Relaxed structures from a DFT study of Ta substituting for Ru at the coincidence interface of RuAl(110) with Ti-terminated TiN(111)

They can include metastable forms and reference structures, such as a clean host or a free molecule. Learned potentials proposed many of the starting structures, and made any amorphous part.

A slab (Al78N63Ru77TaTi84, net moment 15.4 μB), relaxed in r2SCAN with the first 68 atoms held:
303
Lattice="-2.9827 8.4365 0 -17.8964 -4.2182 0 0 0 33.09" pbc="T T F"
N -14.542 -3.151 12.512
N -12.57 -0.913 12.497
N -15.535 -0.338 12.491
N -18.515 0.248 12.505
N -10.617 1.309 12.548
N -13.598 1.882 12.526
N -16.556 2.457 12.535
N -11.647 4.104 12.512
N -14.607 4.693 12.485
N -3.623 5.074 12.537
N -17.485 -2.55 12.551
N -9.612 -1.518 12.564
N -4.587 0.071 12.612
N -7.617 0.705 12.587
N -2.596 2.283 12.603
N -5.631 2.909 12.602
N -19.497 3.048 12.554
N -8.658 3.514 12.564
N -6.622 5.694 12.595
N -9.627 6.313 12.62
N -4.571 7.875 12.579
Ti -11.995 2.434 13.645
Ti -12.896 -2.577 13.671
Ti -15.791 -1.997 13.681
Ti -18.78 -1.41 13.663
Ti -7.98 -0.923 13.706
Ti -10.929 -0.317 13.71
Ti -13.887 0.222 13.735
Ti -16.855 0.752 13.744
Ti -19.837 1.321 13.712
Ti -8.972 1.828 13.741
Ti -14.958 3.036 13.662
Ti -3.946 3.429 13.73
Ti -17.883 3.623 13.701
Ti -20.792 4.231 13.72
Ti -12.997 5.222 13.688
Ti -4.922 6.165 13.694
Ti -7.95 6.827 13.738
Ti -2.849 0.608 13.771
Ti -5.904 1.201 13.764
Ti -7.011 4.033 13.758
Ti -10.038 4.619 13.76
Ru -15.47 -3.628 15.797
Ru -12.335 0.42 15.821
Ru -9.36 0.365 15.821
Ru -15.378 0.53 15.838
Ru -18.414 0.641 15.845
Ru -15.34 4.634 15.788
Ru -6.486 0.363 15.936
Ru -0.652 0.641 15.897
Ru -12.19 4.625 15.875
Ru -6.302 4.822 15.922
Ru -3.452 4.836 15.864
Al -13.932 -1.593 16.047
Ru -3.638 0.549 16
Ru -9.165 4.659 15.965
Al -10.859 -1.746 16.077
Al -17.003 -1.483 16.068
Al -13.752 2.548 16.07
Al -10.732 2.527 16.069
Al -7.798 2.546 16.138
Al -16.845 2.63 16.089
Al -2.088 2.718 16.123
Al -19.919 2.755 16.115
Al -7.808 -1.767 16.24
Al -4.996 2.647 16.172
Al -4.99 6.977 16.248
Al -7.888 6.814 16.363
Ti -17.89 -4.203 6.53
Ti -12.9 -2.586 6.5
Ti -15.892 -1.993 6.508
Ti -18.882 -1.392 6.531
Ti -7.923 -0.965 6.541
Ti -10.908 -0.364 6.515
Ti -13.898 0.226 6.501
Ti -16.889 0.818 6.508
Ti -19.877 1.419 6.528
Ti -8.919 1.845 6.538
Ti -11.901 2.445 6.516
Ti -14.89 3.04 6.504
Ti -17.882 3.633 6.511
Ti -9.914 4.658 6.541
Ti -12.895 5.257 6.517
Ti -4.96 6.248 6.55
Ti -2.974 0.623 6.551
Ti -5.945 1.236 6.554
Ti -3.969 3.437 6.551
Ti -6.941 4.049 6.556
Ti -7.932 6.863 6.556
N -16.224 -3.674 7.629
N -11.242 -2.048 7.623
N -14.23 -1.455 7.616
N -17.218 -0.861 7.63
N -9.254 0.165 7.648
N -12.239 0.762 7.623
N -15.228 1.354 7.615
N -18.214 1.952 7.63
N -10.25 2.979 7.647
N -13.235 3.574 7.622
N -16.222 4.166 7.615
N -11.243 5.792 7.648
N -6.276 -0.438 7.674
N -1.311 1.149 7.656
N -4.291 1.76 7.676
N -7.271 2.373 7.672
N -2.307 3.96 7.653
N -5.289 4.572 7.675
N -8.266 5.185 7.672
N -3.3 6.775 7.656
N -6.281 7.387 7.677
Ti -14.565 -3.139 8.823
Ti -17.542 -2.546 8.846
Ti -9.59 -1.515 8.845
Ti -12.573 -0.921 8.824
Ti -15.559 -0.326 8.828
Ti -18.543 0.272 8.846
Ti -10.586 1.294 8.848
Ti -13.571 1.888 8.825
Ti -16.552 2.481 8.828
Ti -19.532 3.083 8.848
Ti -14.569 4.705 8.827
Ti -4.623 0.086 8.899
Ti -7.605 0.695 8.877
Ti -2.628 2.278 8.875
Ti -5.613 2.891 8.889
Ti -8.599 3.507 8.881
Ti -11.586 4.111 8.85
Ti -3.628 5.094 8.871
Ti -6.613 5.707 8.886
Ti -9.594 6.317 8.874
Ti -4.621 7.908 8.875
N -12.906 -2.599 10.071
N -15.878 -2.01 10.081
N -18.864 -1.41 10.103
N -7.937 -0.978 10.125
N -10.921 -0.377 10.089
N -13.901 0.212 10.071
N -2.961 0.61 10.137
N -16.877 0.803 10.078
N -5.95 1.226 10.148
N -19.859 1.403 10.101
N -8.936 1.835 10.119
N -11.922 2.431 10.083
N -14.906 3.019 10.069
N -3.962 3.416 10.127
N -17.876 3.614 10.081
N -6.954 4.036 10.137
N -20.852 4.217 10.106
N -9.935 4.65 10.119
N -12.913 5.249 10.086
N -4.951 6.236 10.129
N -7.938 6.85 10.146
Ti -16.206 -3.687 11.35
Ti -11.242 -2.051 11.326
Ti -14.215 -1.462 11.312
Ti -17.206 -0.879 11.325
Ti -12.261 0.762 11.333
Ti -15.223 1.345 11.342
Ti -10.279 2.971 11.347
Ti -13.266 3.564 11.31
Ti -16.227 4.158 11.315
Ti -6.28 -0.448 11.389
Ti -9.279 0.17 11.362
Ti -1.287 1.131 11.378
Ti -4.27 1.754 11.418
Ti -18.197 1.917 11.35
Ti -7.278 2.36 11.392
Ti -2.309 3.938 11.36
Ti -5.303 4.562 11.386
Ti -8.296 5.195 11.406
Ti -11.268 5.785 11.373
Ti -3.272 6.752 11.365
Ti -6.266 7.378 11.399
Al -16.865 4.733 18.041
Al -16.902 -3.652 18.085
Ru -15.396 -1.578 18.085
Ru -12.376 -1.64 18.078
Ru -18.388 -1.539 18.134
Al -16.881 0.545 18.073
Al -13.862 0.483 18.055
Al -10.863 0.45 18.069
Ru -15.347 2.603 18.095
Ru -12.339 2.562 18.105
Ru -9.367 2.571 18.146
Ru -18.37 2.663 18.111
Al -13.841 4.674 18.062
Al -10.846 4.659 18.142
Al -1.967 4.783 18.09
Ru -9.386 -1.67 18.151
Al -7.914 0.467 18.159
Al -4.968 0.514 18.227
Al -1.994 0.566 18.173
Ru -6.416 2.603 18.187
Ru -3.46 2.652 18.177
Al -7.851 4.7 18.21
Al -4.916 4.749 18.171
Ru -3.456 6.898 18.186
Ru -9.393 6.788 18.282
Ru -6.409 6.865 18.282
Al -16.866 -1.583 20.228
Al -13.876 -1.604 20.196
Al -10.896 -1.625 20.234
Ru -18.356 0.53 20.223
Ru -15.366 0.51 20.194
Ru -12.38 0.486 20.194
Ru -9.409 0.483 20.239
Ru -0.457 0.537 20.243
Al -16.857 2.624 20.213
Al -13.864 2.601 20.213
Al -10.888 2.591 20.246
Ru -18.347 4.745 20.192
Ru -15.365 4.714 20.186
Ru -12.383 4.696 20.23
Ru -3.41 4.748 20.242
Al -7.934 -1.619 20.317
Ru -6.428 0.496 20.292
Ru -3.444 0.526 20.296
Al -19.831 2.646 20.259
Al -7.9 2.604 20.305
Al -4.935 2.626 20.316
Al -1.948 2.633 20.274
Ru -9.409 4.702 20.263
Ru -6.405 4.723 20.293
Al -7.894 6.828 20.378
Al -4.924 6.847 20.35
Al -16.838 -3.7 22.326
Ru -15.356 -1.597 22.327
Ru -12.395 -1.609 22.331
Al -16.851 0.51 22.317
Al -13.875 0.507 22.306
Al -10.912 0.498 22.33
Ru -15.365 2.613 22.326
Ru -12.39 2.613 22.347
Al -16.854 4.722 22.306
Al -13.884 4.717 22.321
Al -7.969 4.719 22.335
Al -4.851 4.728 22.328
Ru -18.339 -1.591 22.364
Ru -9.422 -1.615 22.382
Al -7.929 0.51 22.377
Al -4.931 0.505 22.404
Al -1.93 0.503 22.376
Ru -18.337 2.617 22.352
Ru -9.422 2.603 22.371
Ru -3.421 2.61 22.392
Al -10.89 4.719 22.379
Al -1.948 4.729 22.377
Ru -9.422 6.838 22.411
Ru -3.404 6.849 22.384
Ru -6.417 2.678 22.485
Ru -6.411 6.767 22.511
Al -16.82 -1.577 24.445
Al -13.875 -1.602 24.435
Ru -18.33 0.508 24.44
Ru -15.357 0.514 24.423
Ru -12.403 0.506 24.427
Al -16.849 2.613 24.437
Al -13.881 2.619 24.434
Ru -18.33 4.728 24.426
Ru -15.375 4.717 24.427
Ru -12.403 4.722 24.443
Al -10.933 -1.625 24.46
Al -7.916 -1.608 24.5
Ru -3.399 0.448 24.501
Ru -9.457 0.455 24.459
Ru -6.456 0.569 24.502
Ru -0.396 0.566 24.459
Al -8.067 2.515 24.489
Al -4.787 2.497 24.51
Al -19.817 2.614 24.476
Al -10.911 2.619 24.467
Al -1.942 2.625 24.486
Ru -9.326 4.726 24.52
Ru -3.511 4.723 24.521
Al -4.759 6.943 24.502
Al -8.052 6.955 24.523
Ta -6.411 4.731 24.762
Al -16.791 -3.711 26.548
Ru -15.344 -1.6 26.549
Al -16.844 0.491 26.527
Al -13.888 0.507 26.522
Al -10.958 0.503 26.547
Al -4.927 0.51 26.55
Ru -15.363 2.617 26.54
Ru -6.424 2.903 26.456
Al -16.846 4.725 26.524
Al -13.887 4.745 26.531
Ru -6.409 6.549 26.462
Ru -18.314 -1.64 26.552
Ru -12.413 -1.605 26.555
Ru -9.436 -1.563 26.562
Al -1.91 0.437 26.557
Al -7.943 0.578 26.557
Ru -18.302 2.616 26.555
Ru -12.426 2.616 26.552
Ru -9.493 2.601 26.607
Ru -3.361 2.563 26.631
Al -10.964 4.747 26.551
Al -1.87 4.709 26.55
Ru -9.472 6.889 26.638
Ru -3.344 6.851 26.615
Al -8.216 4.734 26.907
Al -4.618 4.718 26.913

A slab (Al78N63Ru77TaTi84, net moment 14.8 μB), relaxed in r2SCAN with the first 68 atoms held:
303
Lattice="-2.9827 8.4365 0 -17.8964 -4.2182 0 0 0 33.09" pbc="T T F"
N -14.542 -3.151 12.512
N -12.57 -0.913 12.497
N -15.535 -0.338 12.491
N -18.515 0.248 12.505
N -10.617 1.309 12.548
N -13.598 1.882 12.526
N -16.556 2.457 12.535
N -11.647 4.104 12.512
N -14.607 4.693 12.485
N -3.623 5.074 12.537
N -17.485 -2.55 12.551
N -9.612 -1.518 12.564
N -4.587 0.071 12.612
N -7.617 0.705 12.587
N -2.596 2.283 12.603
N -5.631 2.909 12.602
N -19.497 3.048 12.554
N -8.658 3.514 12.564
N -6.622 5.694 12.595
N -9.627 6.313 12.62
N -4.571 7.875 12.579
Ti -11.995 2.434 13.645
Ti -12.896 -2.577 13.671
Ti -15.791 -1.997 13.681
Ti -18.78 -1.41 13.663
Ti -7.98 -0.923 13.706
Ti -10.929 -0.317 13.71
Ti -13.887 0.222 13.735
Ti -16.855 0.752 13.744
Ti -19.837 1.321 13.712
Ti -8.972 1.828 13.741
Ti -14.958 3.036 13.662
Ti -3.946 3.429 13.73
Ti -17.883 3.623 13.701
Ti -20.792 4.231 13.72
Ti -12.997 5.222 13.688
Ti -4.922 6.165 13.694
Ti -7.95 6.827 13.738
Ti -2.849 0.608 13.771
Ti -5.904 1.201 13.764
Ti -7.011 4.033 13.758
Ti -10.038 4.619 13.76
Ru -15.47 -3.628 15.797
Ru -12.335 0.42 15.821
Ru -9.36 0.365 15.821
Ru -15.378 0.53 15.838
Ru -18.414 0.641 15.845
Ru -15.34 4.634 15.788
Ru -6.486 0.363 15.936
Ru -0.652 0.641 15.897
Ru -12.19 4.625 15.875
Ru -6.302 4.822 15.922
Ru -3.452 4.836 15.864
Al -13.932 -1.593 16.047
Ru -3.638 0.549 16
Ru -9.165 4.659 15.965
Al -10.859 -1.746 16.077
Al -17.003 -1.483 16.068
Al -13.752 2.548 16.07
Al -10.732 2.527 16.069
Al -7.798 2.546 16.138
Al -16.845 2.63 16.089
Al -2.088 2.718 16.123
Al -19.919 2.755 16.115
Al -7.808 -1.767 16.24
Al -4.996 2.647 16.172
Al -4.99 6.977 16.248
Al -7.888 6.814 16.363
Ti -17.89 -4.203 6.531
Ti -12.9 -2.585 6.501
Ti -15.892 -1.993 6.508
Ti -18.882 -1.392 6.532
Ti -7.923 -0.964 6.541
Ti -10.908 -0.364 6.516
Ti -13.898 0.226 6.502
Ti -16.889 0.818 6.509
Ti -19.877 1.419 6.529
Ti -8.919 1.845 6.539
Ti -11.901 2.446 6.516
Ti -14.89 3.041 6.505
Ti -17.882 3.633 6.511
Ti -9.914 4.658 6.541
Ti -12.895 5.257 6.517
Ti -2.974 0.623 6.551
Ti -5.945 1.236 6.555
Ti -3.969 3.437 6.552
Ti -6.941 4.049 6.556
Ti -4.961 6.248 6.55
Ti -7.932 6.863 6.556
N -16.224 -3.674 7.629
N -11.242 -2.048 7.624
N -14.23 -1.455 7.617
N -17.218 -0.861 7.631
N -9.254 0.165 7.649
N -12.239 0.762 7.623
N -15.228 1.354 7.616
N -18.214 1.952 7.63
N -10.25 2.979 7.648
N -13.235 3.574 7.622
N -16.222 4.166 7.616
N -11.243 5.792 7.648
N -6.275 -0.438 7.675
N -1.311 1.149 7.657
N -4.291 1.76 7.677
N -7.271 2.373 7.673
N -2.307 3.96 7.654
N -5.289 4.572 7.675
N -8.266 5.185 7.672
N -3.3 6.775 7.656
N -6.281 7.387 7.677
Ti -14.565 -3.139 8.823
Ti -17.542 -2.546 8.846
Ti -9.59 -1.515 8.846
Ti -12.573 -0.921 8.824
Ti -15.559 -0.326 8.828
Ti -18.543 0.272 8.846
Ti -10.586 1.294 8.848
Ti -13.571 1.888 8.825
Ti -16.552 2.482 8.828
Ti -19.532 3.083 8.848
Ti -14.569 4.705 8.827
Ti -4.623 0.086 8.899
Ti -7.605 0.695 8.877
Ti -2.628 2.278 8.875
Ti -5.613 2.891 8.89
Ti -8.599 3.507 8.881
Ti -11.586 4.111 8.851
Ti -3.628 5.094 8.871
Ti -6.613 5.707 8.886
Ti -9.594 6.317 8.874
Ti -4.621 7.908 8.875
N -12.906 -2.599 10.072
N -15.878 -2.01 10.081
N -18.864 -1.41 10.103
N -7.937 -0.978 10.125
N -10.921 -0.377 10.089
N -13.901 0.212 10.072
N -2.961 0.61 10.137
N -16.877 0.803 10.079
N -5.95 1.226 10.148
N -19.859 1.403 10.101
N -8.936 1.835 10.119
N -11.922 2.431 10.083
N -14.906 3.019 10.069
N -3.962 3.416 10.127
N -17.876 3.614 10.081
N -6.954 4.036 10.138
N -20.852 4.217 10.106
N -9.935 4.65 10.119
N -12.913 5.249 10.086
N -4.951 6.236 10.129
N -7.938 6.85 10.146
Ti -16.206 -3.687 11.35
Ti -11.242 -2.051 11.326
Ti -14.215 -1.462 11.312
Ti -17.205 -0.879 11.325
Ti -12.261 0.762 11.334
Ti -15.223 1.345 11.343
Ti -10.28 2.971 11.347
Ti -13.266 3.564 11.31
Ti -16.227 4.158 11.315
Ti -6.28 -0.448 11.389
Ti -9.279 0.17 11.362
Ti -1.287 1.131 11.378
Ti -4.27 1.754 11.418
Ti -18.197 1.917 11.35
Ti -7.277 2.36 11.392
Ti -2.309 3.938 11.36
Ti -5.303 4.562 11.386
Ti -8.296 5.195 11.407
Ti -11.267 5.785 11.374
Ti -3.272 6.752 11.366
Ti -6.266 7.378 11.399
Al -16.903 -3.653 18.096
Ru -9.387 -1.673 18.15
Ru -15.398 -1.58 18.089
Ru -12.374 -1.64 18.074
Ru -18.389 -1.536 18.129
Al -16.883 0.545 18.081
Al -13.864 0.483 18.061
Al -10.865 0.45 18.07
Ru -15.349 2.602 18.099
Ru -12.34 2.561 18.106
Ru -9.369 2.569 18.142
Ru -18.371 2.665 18.112
Al -16.869 4.733 18.05
Al -13.845 4.672 18.06
Al -10.842 4.657 18.149
Al -1.969 4.787 18.111
Al -7.92 0.464 18.152
Al -4.967 0.515 18.223
Al -1.986 0.569 18.177
Ru -6.419 2.607 18.179
Ru -3.456 2.66 18.174
Al -7.853 4.701 18.208
Al -4.909 4.753 18.173
Ru -3.455 6.899 18.182
Ru -9.394 6.785 18.278
Ru -6.407 6.866 18.282
Al -16.881 -1.579 20.227
Al -13.856 -1.605 20.175
Al -10.9 -1.626 20.234
Ru -18.357 0.54 20.236
Ru -15.369 0.509 20.206
Ru -12.374 0.491 20.201
Ru -9.41 0.481 20.241
Al -16.866 2.626 20.225
Al -13.869 2.598 20.218
Al -10.877 2.595 20.245
Ru -15.366 4.712 20.191
Ru -12.388 4.692 20.225
Ru -18.353 4.751 20.205
Al -7.939 -1.628 20.311
Ru -6.439 0.492 20.287
Ru -3.438 0.531 20.299
Ru -0.455 0.538 20.259
Al -19.838 2.647 20.271
Al -7.91 2.602 20.285
Al -4.952 2.625 20.268
Al -1.937 2.645 20.269
Ru -9.391 4.703 20.277
Ru -6.404 4.732 20.291
Ru -3.428 4.748 20.268
Al -4.901 6.859 20.345
Al -7.902 6.836 20.36
Ru -15.318 -1.593 22.274
Ru -12.386 -1.608 22.343
Al -16.868 0.514 22.349
Al -13.865 0.516 22.319
Al -10.899 0.5 22.342
Ru -15.373 2.609 22.334
Ru -12.378 2.611 22.337
Ru -3.484 2.627 22.331
Al -16.853 4.714 22.329
Al -13.886 4.71 22.325
Al -10.903 4.715 22.348
Al -16.858 -3.69 22.365
Ru -18.349 -1.586 22.38
Ru -9.424 -1.615 22.38
Al -7.927 0.498 22.376
Al -4.942 0.499 22.393
Al -1.924 0.523 22.401
Ru -18.356 2.621 22.377
Ru -9.399 2.611 22.381
Ru -6.424 2.619 22.405
Al -7.904 4.73 22.386
Al -1.929 4.735 22.392
Al -4.921 4.752 22.401
Ru -9.419 6.825 22.404
Ru -6.406 6.85 22.423
Ru -3.408 6.858 22.423
Al -16.684 -1.596 24.273
Al -2.107 2.627 24.307
Ru -15.354 0.52 24.442
Ru -12.388 0.51 24.433
Al -13.865 2.62 24.418
Ru -15.361 4.719 24.432
Ru -12.387 4.725 24.438
Al -13.868 -1.607 24.454
Al -10.915 -1.601 24.479
Al -7.924 -1.599 24.485
Ru -9.414 0.506 24.46
Ru -6.429 0.507 24.477
Ru -3.446 0.508 24.494
Al -19.825 2.62 24.541
Al -16.851 2.609 24.466
Al -10.903 2.611 24.458
Al -7.911 2.615 24.506
Al -4.933 2.628 24.51
Ru -18.345 4.717 24.459
Ru -9.419 4.718 24.461
Ru -6.427 4.731 24.486
Ru -3.429 4.749 24.497
Al -7.929 6.832 24.488
Al -4.924 6.851 24.523
Ru -18.337 0.337 24.691
Ru -0.449 0.694 24.702
Ta -18.334 -1.597 26.402
Al -13.868 0.488 26.528
Al -10.925 0.5 26.538
Ru -12.4 2.626 26.547
Ru -15.27 2.69 26.549
Al -16.846 4.736 26.543
Al -10.91 4.733 26.54
Al -13.846 4.787 26.526
Ru -15.512 -1.612 26.553
Ru -12.413 -1.602 26.57
Ru -9.401 -1.578 26.57
Al -7.912 0.521 26.556
Al -4.94 0.529 26.569
Al -16.648 0.65 26.631
Ru -18.259 2.574 26.6
Ru -9.439 2.598 26.573
Ru -6.409 2.624 26.604
Ru -3.274 2.637 26.593
Al -7.963 4.679 26.556
Al -4.926 4.722 26.582
Ru -9.414 6.833 26.583
Ru -6.506 6.768 26.602
Ru -3.494 6.89 26.623
Al -16.701 -3.881 26.655
Al -2.134 0.372 26.661
Al -2.07 4.902 26.666
